compound, space group, method, E_f [eV/atom], experiment
Cs2SrSnO3, P21/m, DFT-r2SCAN, -1.95, -
InMoTe3, Pm, r2SCAN+rVV10, -0.28, -
PbSe3, P-421m, r2SCAN+rVV10, -0.24, -
Rh4AgIn5, P3m1, DFT-r2SCAN, -0.35, -
CuNb3O8, P21/c, DFT-r2SCAN, -2.57, -
Li6Cu2ZnGe3, Imm2, r2SCAN+rVV10, -0.34, -
VMnFeSi, F-43m, DFT-r2SCAN, -0.41, -
Cu9Be4AuSi4B2S20, I-4, DFT-r2SCAN, -0.63, -
AlO2H, R-3m, DFT-r2SCAN, -2.46, "AlO2H (boehmite, Cmcm): formation enthalpy = -990.4 kJ/mol (298.15 K)"
Zr6Al5C9, P63/mmc, r2SCAN+rVV10, -0.71, -
RbBiSb, C2/m, DFT-r2SCAN, -0.35, -
Ba5SrO6, Cmmm, DFT-HSE06, -2.57, -
Zr9Ru, P4/m, DFT-r2SCAN, -0.09, -
hafnium nitride, P63/mmc, DFT-r2SCAN, -1.77, "HfN (cubic, Fm-3m): formation enthalpy = -88.24 kcal/mol, or -1.913 eV/atom"
SrGeSF, R-3m, r2SCAN+rVV10, -2.25, -
Y4CoSc3W4O24, P1, r2SCAN+rVV10, -3.09, -
ZnInNS, R3m, r2SCAN+rVV10, -0.51, -
W2MoS6, P63/mcm, r2SCAN+rVV10, -0.94, -
Sc3S2Cl2, R-3m, DFT-r2SCAN, -2.17, -
Na2LuS2, P-3m1, vdW-DF-cx, -1.48, -
AgAuSiSe3, Cc, r2SCAN+rVV10, -0.23, -
Al2SiS, I-42d, DFT-HSE06, -0.43, -
Zn6Mn5Ge3N14, P1, DFT-r2SCAN, -0.23, -
Rb2WO3(TeO3), R3m, DFT-r2SCAN, -1.91, -
TmYO2BrCl, P3m1, r2SCAN+D4, -3.40, -
DyHgGa, P63mc, DFT-PBEsol, -0.64, -
LaMgSb2, Pbcm, optB86b-vdW, -0.83, -
SrGe2O5, Cmce, DFT-r2SCAN, -2.24, -
ReBe3, Pm-3m, DFT-r2SCAN, -0.17, -
Cs2CdGeSe4, I-42m, r2SCAN+rVV10, -0.97, -
BaWON2, Pna21, r2SCANh, -1.54, -
CaTe2, Pa-3, r2SCAN+rVV10, -1.20, -